crystal & symmetry & system & method & remark & result \\
\hline
TiN(111) slab capped by a complete O plane in place of the next N plane, with one O–H bond per three capping O atoms & - & surface Ti atom (bonded to 3 O, and to 3 O of the adsorbate; 0.9 Å above the adsorbate-free surface's top heavy atom) beside intact adsorbed O3, at a coverage of 1.08/nm² & PBEsol ΔSCF on r²SCAN+rVV10 geometries & its lab check passed, but had no case like this; an idealized termination; at best metastable, as a reacted form is lower; a bond of the surface opens & ΔE$_{B}$(Ti 2p3/2) relative to the substrate line 1.24 eV \\
C54 TiSi2 & Fddd & r2SCAN structure, axes a < b < c & LAK & - & ⟨v$_{F}$⟩ 7.26 ×10⁵ m/s \\
4H-SiC & P63mc & Hg on Si's site, on the hexagonal site of Si, net spin 2 μB at charge 0 and 1 μB at charge -1 & DD-r²SCAN & - & mass-weighted atomic displacement between the relaxed 0 and -1 charge states 1.23 amu^½ Å; largest shift in atomic position between the relaxed 0 and -1 charge states 0.07 angstrom \\
single gas-phase pair of neutral B and Nb atoms & - & lowest-lying state found, measured from the free-atom dissociation limit & scalar-relativistic LDA & not checked against measurements & interatomic potential at 0.4 Å 851.9 eV; interatomic potential at 0.45 Å 614.8 eV; interatomic potential at 0.5 Å 454.5 eV; interatomic potential at 0.6 Å 262.8 eV; interatomic potential at 0.7 Å 157.0 eV; interatomic potential at 0.8 Å 93.14 eV \\
non-crystalline SiO$_{2}$ carrying 4.1 OH per nm² of surface & - & Si atom (in a molecule with no bond to the surface; bonded to N and 3 C) of intact adsorbed trimethyl(pyrrolidino)silane, at a coverage of 0.69/nm² & PBEsol ΔSCF on r²SCAN+rVV10 geometries & not checked against measurements; one small patch, and a learned potential made the glass; the surface is metastable, as it has a lower form; at best metastable, as a reacted form is lower & core-level Si 2p3/2 binding-energy shift (relative to Si bonded to N and 3 C in gaseous SiMe3(NC4H8)) 0.64 eV \\
gas-phase reaction Si(nPr)Cl3 + HF → Si(nPr)FCl2 + HCl & - & - & CCSD(T)//PBE0-D3(BJ) & not checked against measurements; the barrier from the reactants' complex may be much higher & single-step enthalpy barrier at 298 K from separated reactants 125.1 kJ/mol \\
cobalt disilicide (CoSi$_{2}$) & #225 & C1 (fluorite) structure, fully relaxed tensile deformation in the [110] direction & DFT (r2SCAN) & this method missed its lab check; in r2SCAN an instability sets in before the peak & ideal tensile strength (first maximum of the true stress) 31.1 GPa; normalised ideal strength σ$_{id}$/E 0.142 \\
CH$_{3}$C(C)CH$_{3}$* dissociation to CH$_{3}$C(C)CH$_{2}$* + H* on the CoAl(110) surface exposing both Al and Co & - & - & harmonic transition-state theory on optB88-vdW//rev-vdW-DF2 & the same calculation in rev-vdW-DF2 missed its lab check on barriers & 200 °C forward rate constant, log10(k/s⁻¹) 2.9; 300 °C forward rate constant, log10(k/s⁻¹) 4.6; 400 °C forward rate constant, log10(k/s⁻¹) 5.8; log10 of the backward rate constant in site⁻¹ s⁻¹ at 300 °C and unit coverages 4.2 \\